Calculated properties

formula & system & functional & remark & net Ru gain per ALD cycle at a substrate temperature of 100 °C [atoms/nm²] \\
\hline
thermal ALD recipe for Ru on Ru(10-15) (pulse order: (EtCp)Ru(DMPD), O2) & doses: 10 Pa for 2 s then 100 Pa for 10 s, with 5 s purges, dmpd: 2,4-dimethylpentadienyl & a mean-field microkinetic model on r²SCAN+rVV10//rev-vdW-DF2 (worse than guessing on published processes) & this model missed its lab check; every site acts as a step edge in the model; the precursor already loosens a ligand as it lands; the model has no sink for the precursor's carbon, so any that stays limits growth; saturation is unsure, as dense layers rebuild the surface; no growth of Ru, with solid RuO2 favoured; that may be false, as this functional puts deposition too far uphill & 0.00 \\